First-principles data

1T-platinum ditelluride, (0001) surface plane, slab: large by r²SCAN => r²SCAN adsorption energy of CH3 1.68 eV